Calculated properties

SmFe4Al8(100) surface in I4/mmm; DFT (r2SCAN); O adsorption energy (r2SCAN) -1.93 eV; N adsorption energy (r2SCAN) -1.63 eV; nitrogen adsorption energy minus oxygen adsorption energy with the r2SCAN meta-GGA functional 0.297 eV
MnCo7 in Im-3m, (110) surface, slab: large; DFT (r2SCAN); O adsorption energy (r2SCAN) -0.535 eV
ScPtSi2 in Pnma; DFT (r2SCAN); O adsorption energy (r2SCAN) -2.085 eV
Nb3V5(010) surface in Cmmm, slab: large; DFT (r2SCAN); O adsorption energy (r2SCAN) -2.857 eV
Sr2Pd10H(110) surface in Cmm2, slab: large; DFT (r2SCAN); O adsorption energy (r2SCAN) -0.16 eV
B2 YIn(110) surface in Pm-3m; DFT (r2SCAN); O adsorption energy (r2SCAN) -2.637 eV
Fe5Al4Si(105) surface in P4/mmm; DFT (r2SCAN); O adsorption energy (r2SCAN) -1.03 eV; C adsorption energy (r2SCAN) 2.59 eV; carbon adsorption energy minus oxygen adsorption energy with the r2SCAN meta-GGA functional 3.628 eV
BiPd2Te3(001) surface in P2_1, slab: large; DFT (r2SCAN); O adsorption energy (r2SCAN) 1.69 eV; *CO adsorption energy ΔE from r2SCAN -0.52 eV; E_ads(O) − E_ads(CO) (r²SCAN) 2.211 eV
VW4Mo4(001) surface in Fmmm; DFT (r2SCAN); O adsorption energy (r2SCAN) -1.75 eV; C adsorption energy (r2SCAN) 1.34 eV; carbon adsorption energy minus oxygen adsorption energy with the r2SCAN meta-GGA functional 3.089 eV
Fe4AlGe in C2/m, (31-2) surface; DFT (r2SCAN); O adsorption energy (r2SCAN) -1.02 eV; C adsorption energy (r2SCAN) 2.67 eV; carbon adsorption energy minus oxygen adsorption energy with the r2SCAN meta-GGA functional 3.685 eV
Mg2CrRh5B2(110) surface in P4/mbm, slab: large; DFT (r2SCAN); O adsorption energy (r2SCAN) -1.36 eV; *CO adsorption energy ΔE from r2SCAN -1.97 eV; E_ads(O) − E_ads(CO) (r²SCAN) 0.612 eV
Cu2GeTe2S(010) surface in Imm2; DFT (r2SCAN); O adsorption energy (r2SCAN) 1.352 eV; *OOH adsorption energy ΔE from r2SCAN 4.03 eV; E_ads(O) − E_ads(OOH) (r²SCAN) -2.68 eV
Pt2InBi(11-20) surface in P-6m2, slab: large; DFT (r2SCAN); O adsorption energy (r2SCAN) 1.304 eV
pyrite-type iron ditelluride(210) surface, slab: large; DFT (r2SCAN); O adsorption energy (r2SCAN) 0.961 eV
Mn2CoAl in F-43m, (110) surface; DFT (r2SCAN); O adsorption energy (r2SCAN) -1.37 eV; C adsorption energy (r2SCAN) 1.85 eV; carbon adsorption energy minus oxygen adsorption energy with the r2SCAN meta-GGA functional 3.224 eV
Ta2MoOs(110) surface in Fm-3m; DFT (r2SCAN); O adsorption energy (r2SCAN) -2.537 eV
MnFe2(131) surface in Cmcm; DFT (r2SCAN); O adsorption energy (r2SCAN) -1.35 eV; N adsorption energy (r2SCAN) -1.18 eV; nitrogen adsorption energy minus oxygen adsorption energy with the r2SCAN meta-GGA functional 0.173 eV
AcAl12 in I4/mmm; DFT (r2SCAN); O adsorption energy (r2SCAN) -2.032 eV
Ti2AlGe3(001) surface in Amm2; DFT (r2SCAN); O adsorption energy (r2SCAN) -0.002 eV
MnCo5Ga4(110) surface in P4/mmm; DFT (r2SCAN); O adsorption energy (r2SCAN) -0.76 eV; N adsorption energy (r2SCAN) -1.36 eV; nitrogen adsorption energy minus oxygen adsorption energy with the r2SCAN meta-GGA functional -0.602 eV
Fe2Ga in Pnma, (210) surface; DFT (r2SCAN) (remark: relaxed again to a b axis 12% shorter than its try's); O adsorption energy (r2SCAN) -0.873 eV
aurostibite (gold diantimonide), (100) face; DFT (r2SCAN); O adsorption energy (r2SCAN) 1.005 eV; *OOH adsorption energy ΔE from r2SCAN 3.86 eV; E_ads(O) − E_ads(OOH) (r²SCAN) -2.86 eV
Tb2Ni2Sn(001) surface in P4/mbm, slab: large; DFT (r2SCAN); O adsorption energy (r2SCAN) -3.22 eV
Mn3Co4Si in I4/mmm, (100) surface; DFT (r2SCAN); O adsorption energy (r2SCAN) -1.16 eV
Fe2Ni(131) surface in Cmcm; DFT (r2SCAN); O adsorption energy (r2SCAN) -0.959 eV
FeCo6(010) surface in C2/m; DFT (r2SCAN); O adsorption energy (r2SCAN) -0.49 eV
Fe2B7(010) surface in Pbam; DFT (r2SCAN); O adsorption energy (r2SCAN) -1.541 eV
MoAlB MAB phase(010) surface; DFT (r2SCAN); O adsorption energy (r2SCAN) -1.69 eV; C adsorption energy (r2SCAN) 1.66 eV; carbon adsorption energy minus oxygen adsorption energy with the r2SCAN meta-GGA functional 3.356 eV
TaW3 in Immm; DFT (r2SCAN) (remark: −2.54 eV and −2.39 eV on other faces); O adsorption energy (r2SCAN) -2.132 eV
VFe2Be in Fm-3m, (100) surface; DFT (r2SCAN); O adsorption energy (r2SCAN) -2.07 eV
Fe3Ga2(0001) surface in R-3m; DFT (r2SCAN); O adsorption energy (r2SCAN) -0.55 eV
Hf2Mn(311) surface in Fd-3m; DFT (r2SCAN); O adsorption energy (r2SCAN) -4.00 eV; N adsorption energy (r2SCAN) -4.09 eV; nitrogen adsorption energy minus oxygen adsorption energy with the r2SCAN meta-GGA functional -0.093 eV